Calculated properties

Compound  Symmetry  Theory  Result  measured
TaH (tantalum hydride)  P4/nmm  r2SCAN  volumetric mass density 14.76 g/cm3; E_compound − E_competing phases 20 meV/atom; E_coh per atom 5.34 eV/atom; N(EF) 0.17 per eV per atom  TaH (phase not stated): density 15.1 g/cm³ (298 K)
Li3NbO3  P-6m2  r2SCAN  calculated E_gap 1.09 eV  -